Simulation summary

Within r²SCAN+rVV10, a free-standing (1̄11) slab of monoclinic (P21/c) Hf₀.₅Zr₀.₅O₂ with 5 cation layers (Hf and Zr ordered in alternating planes, 4 × (O → 2 F) per face per 44 Å² surface cell) (remark: not checked against measurements) is found to have a surface stress component parallel to the 6.73 Å lattice vector (positive = tensile) of -0.38 N/m, a transverse surface stress (90° to the 6.73 Å cell axis, tensile > 0) of -1.34 N/m and a magnitude of the shear component of the surface stress along the 6.73 Å axis of 0.60 N/m.